Compound & Space group & Method & Remark & top zone-centre optical mode [1/cm] \\
\hline
hexagonal Ba$_3$La & P-6m2, #187 & HSE06 & without LO-TO splitting & 87 \\